Simulation summary

LDA gives a neutral vacancy on the silicon sublattice (site 3 of 3) in CGe3Si3Sn [P1] (periodic cell with 32 atoms) (remark: doubtful) a total spin magnetic moment of the cell of 0.421 μB and a largest local magnetic moment (spin contribution) of 0.120 μB. PW91 gives Ag substituting for Au in AuIn2 [Fm-3m] (25% Ag) a N(E) within ~0.4 eV of EF of 0.327 states/eV per atom. PBEsol gives a germanium-on-aluminum substitution in Al2InO6Sc [P-3m1] (substitution level 1/6) (remark: doubtful) an energy of substitution of 5.16 eV. MACE-MPA-0 (machine-learned potential) predicts that Al8Cu6IrRu [Cmmm] has a bulk modulus B0 of 145 GPa.